Computed values

At the HSE06 on r²SCAN+rVV10 geometries level, ZB GaN containing 4.17% zinc and 2.08% tantalum (cation basis) (relaxed lattice parameters and positions (zero stress), one Ga45Zn2TaN48 SQS, no configurational averaging) (remark: not checked against measurements) shows a highest filled level relative to the wurtzite phase's (aligned at the anions) of 0.39 eV and a lowest empty level relative to the wurtzite phase's (aligned at the anions) of -0.21 eV.
According to HSE06 on r²SCAN+rVV10 geometries, zinc-blende AlN doped with 6.25% Be on the cation sublattice and compensated by 2.08% vacancies on the N sublattice (relaxed lattice parameters and positions (zero stress), one Al45Be3N47 SQS, no configurational averaging) (remark: not checked against measurements) has a highest filled level relative to the wurtzite phase's (aligned at the anions) of -0.07 eV and a lowest empty level relative to the wurtzite phase's (aligned at the anions) of -0.21 eV.
At the HSE06 on r²SCAN+rVV10 geometries level, rock-salt GaN with 6.25% of the cations replaced by Mg and 2.08% of the N atoms removed for charge neutrality (relaxed lattice parameters and positions (zero stress), one Ga45Mg3N47 SQS, no configurational averaging) (remark: not checked against measurements) shows a highest filled level relative to the wurtzite phase's (aligned at the anions) of 0.18 eV and a lowest empty level relative to the wurtzite phase's (aligned at the anions) of 0.01 eV.
According to HSE06 on r²SCAN+rVV10 geometries, ZB GaN containing 33.3% indium (cation basis) (relaxed lattice parameters and positions (zero stress), one Ga32In16N48 SQS, no configurational averaging) (remark: not checked against measurements) has a highest filled level relative to the wurtzite phase's (aligned at the anions) of 0.01 eV and a lowest empty level relative to the wurtzite phase's (aligned at the anions) of -0.17 eV.
According to HSE06 on r²SCAN+rVV10 geometries, layered hexagonal ZnO alloyed with Mg (58.3% of the cation sublattice), flat layers imposed (relaxed lattice parameters and positions (zero stress), one Mg28Zn20O48 SQS, no configurational averaging) (remark: not checked against measurements) has a highest filled level relative to the wurtzite phase's (aligned at the anions) of 0.50 eV and a lowest empty level relative to the wurtzite phase's (aligned at the anions) of 0.20 eV.
At the HSE06 on r²SCAN+rVV10 geometries level, Gd-substituted Al0.67Sc0.33N in the rocksalt structure (Gd cation-site fraction 16.7%) (relaxed lattice parameters and positions (zero stress), one Al24Sc16Gd8N48 SQS, no configurational averaging) (remark: not checked against measurements; 4f levels left out) shows a highest filled level relative to the wurtzite phase's (aligned at the anions) of 0.93 eV and a lowest empty level relative to the wurtzite phase's (aligned at the anions) of -1.16 eV.
At the HSE06 on r²SCAN+rVV10 geometries level, Ca+Zr co-substituted rocksalt AlN (cation-site fractions: 4.17% Ca, 4.17% Zr) (relaxed lattice parameters and positions (zero stress), one Al44Ca2Zr2N48 SQS, no configurational averaging) (remark: not checked against measurements) shows a highest filled level relative to the wurtzite phase's (aligned at the anions) of 0.55 eV and a lowest empty level relative to the wurtzite phase's (aligned at the anions) of -0.37 eV.
According to HSE06 on r²SCAN+rVV10 geometries, Sc-substituted AlN in the rocksalt structure (Sc cation-site fraction 4.17%) (relaxed lattice parameters and positions (zero stress), one Al46Sc2N48 SQS, no configurational averaging) (remark: not checked against measurements) has a highest filled level relative to the wurtzite phase's (aligned at the anions) of 0.95 eV and a lowest empty level relative to the wurtzite phase's (aligned at the anions) of 0.35 eV.
According to HSE06 on r²SCAN+rVV10 geometries, ZB Al0.75Sc0.25N containing 4.17% yttrium (cation basis) (relaxed lattice parameters and positions (zero stress), one Al34Sc12Y2N48 SQS, no configurational averaging) (remark: not checked against measurements) has a highest filled level relative to the wurtzite phase's (aligned at the anions) of -0.03 eV and a lowest empty level relative to the wurtzite phase's (aligned at the anions) of -0.78 eV.
According to HSE06 on r²SCAN+rVV10 geometries, layered hexagonal Ga0.75Sc0.25N alloyed with Gd (16.7% of the cation sublattice), flat layers imposed (relaxed lattice parameters and positions (zero stress), one Ga28Sc12Gd8N48 SQS, no configurational averaging) (remark: not checked against measurements; 4f levels left out) has a highest filled level relative to the wurtzite phase's (aligned at the anions) of 0.85 eV and a lowest empty level relative to the wurtzite phase's (aligned at the anions) of -0.14 eV.
According to HSE06 on r²SCAN+rVV10 geometries, zinc blende AlN with Yb on 16.7% of the cation sites (stress-free, one quasi-random Al40Yb8N48 cell) (remark: not checked against measurements; 4f levels left out) has a highest filled level relative to the wurtzite phase's (aligned at the anions) of -0.05 eV and a lowest empty level relative to the wurtzite phase's (aligned at the anions) of -0.75 eV.
At the HSE06 on r²SCAN+rVV10 geometries level, layered hexagonal (held flat) AlN with Zn on 2.08% of the cation sites and O on 2.08% of the anion sites (stress-free, one quasi-random Al47ZnN47O cell) (remark: not checked against measurements) shows a highest filled level relative to the wurtzite phase's (aligned at the anions) of 1.03 eV and a lowest empty level relative to the wurtzite phase's (aligned at the anions) of 0.35 eV.
At the HSE06 on r²SCAN+rVV10 geometries level, Zn+Mo co-substituted rocksalt AlN (cation-site fractions: 6.25% Zn, 2.08% Mo) (relaxed lattice parameters and positions (zero stress), one Al44Zn3MoN48 SQS, no configurational averaging) (remark: not checked against measurements) shows a highest filled level relative to the wurtzite phase's (aligned at the anions) of 0.46 eV and a lowest empty level relative to the wurtzite phase's (aligned at the anions) of 0.00 eV.
At the HSE06 on r²SCAN+rVV10 geometries level, layered hexagonal GaN alloyed with Sc (20.8% of the cation sublattice), flat layers imposed (relaxed lattice parameters and positions (zero stress), one Ga38Sc10N48 SQS, no configurational averaging) (remark: not checked against measurements) shows a highest filled level relative to the wurtzite phase's (aligned at the anions) of 0.80 eV and a lowest empty level relative to the wurtzite phase's (aligned at the anions) of -0.08 eV.
At the HSE06 on r²SCAN+rVV10 geometries level, zinc blende AlN with Zn on 25% of the cation sites and Ti on 25% of the cation sites (stress-free, one quasi-random Al24Zn12Ti12N48 cell) (remark: not checked against measurements) shows a highest filled level relative to the wurtzite phase's (aligned at the anions) of -0.02 eV and a lowest empty level relative to the wurtzite phase's (aligned at the anions) of -0.27 eV.
According to HSE06 on r²SCAN+rVV10 geometries, layered hexagonal AlN alloyed with Yb (8.33% of the cation sublattice), flat layers imposed (relaxed lattice parameters and positions (zero stress), one Al44Yb4N48 SQS, no configurational averaging) (remark: not checked against measurements; 4f levels left out) has a highest filled level relative to the wurtzite phase's (aligned at the anions) of 1.14 eV and a lowest empty level relative to the wurtzite phase's (aligned at the anions) of 0.21 eV.
At the HSE06 on r²SCAN+rVV10 geometries level, layered hexagonal AlN alloyed with B (6.25% of the cation sublattice), flat layers imposed (relaxed lattice parameters and positions (zero stress), one Al45B3N48 SQS, no configurational averaging) (remark: not checked against measurements) shows a highest filled level relative to the wurtzite phase's (aligned at the anions) of 1.32 eV and a lowest empty level relative to the wurtzite phase's (aligned at the anions) of 0.06 eV.
According to HSE06 on r²SCAN+rVV10 geometries, ZB Al0.67Sc0.33N containing 4.17% lanthanum (cation basis) (relaxed lattice parameters and positions (zero stress), one Al30Sc16La2N48 SQS, no configurational averaging) (remark: not checked against measurements) has a highest filled level relative to the wurtzite phase's (aligned at the anions) of 0.02 eV and a lowest empty level relative to the wurtzite phase's (aligned at the anions) of -0.53 eV.
At the HSE06 on r²SCAN+rVV10 geometries level, Y-substituted GaN in the rocksalt structure (Y cation-site fraction 16.7%) (relaxed lattice parameters and positions (zero stress), one Ga40Y8N48 SQS, no configurational averaging) (remark: not checked against measurements) shows a highest filled level relative to the wurtzite phase's (aligned at the anions) of 0.58 eV and a lowest empty level relative to the wurtzite phase's (aligned at the anions) of -0.09 eV.
According to HSE06 on r²SCAN+rVV10 geometries, rock salt Al0.75Sc0.25N with Lu on 2.08% of the cation sites (stress-free, one quasi-random Al35Sc12LuN48 cell) (remark: not checked against measurements) has a highest filled level relative to the wurtzite phase's (aligned at the anions) of 1.21 eV and a lowest empty level relative to the wurtzite phase's (aligned at the anions) of -0.88 eV.
According to HSE06 on r²SCAN+rVV10 geometries, B-substituted AlN in the rocksalt structure (B cation-site fraction 16.7%) (relaxed lattice parameters and positions (zero stress), one Al40B8N48 SQS, no configurational averaging) (remark: not checked against measurements) has a highest filled level relative to the wurtzite phase's (aligned at the anions) of 0.60 eV and a lowest empty level relative to the wurtzite phase's (aligned at the anions) of -0.60 eV.
According to HSE06 on r²SCAN+rVV10 geometries, In-substituted GaN in the rocksalt structure (In cation-site fraction 16.7%) (relaxed lattice parameters and positions (zero stress), one Ga40In8N48 SQS, no configurational averaging) (remark: not checked against measurements) has a highest filled level relative to the wurtzite phase's (aligned at the anions) of 0.16 eV and a lowest empty level relative to the wurtzite phase's (aligned at the anions) of -0.57 eV.
According to HSE06 on r²SCAN+rVV10 geometries, Lu-substituted Al0.83Sc0.17N in the rocksalt structure (Lu cation-site fraction 12.5%) (relaxed lattice parameters and positions (zero stress), one Al34Sc8Lu6N48 SQS, no configurational averaging) (remark: not checked against measurements) has a highest filled level relative to the wurtzite phase's (aligned at the anions) of 1.32 eV and a lowest empty level relative to the wurtzite phase's (aligned at the anions) of -0.98 eV.
According to HSE06 on r²SCAN+rVV10 geometries, ZB GaN containing 16.7% zinc and 16.7% silicon (cation basis) (relaxed lattice parameters and positions (zero stress), one Ga32Zn8Si8N48 SQS, no configurational averaging) (remark: not checked against measurements) has a highest filled level relative to the wurtzite phase's (aligned at the anions) of -0.36 eV and a lowest empty level relative to the wurtzite phase's (aligned at the anions) of -0.11 eV.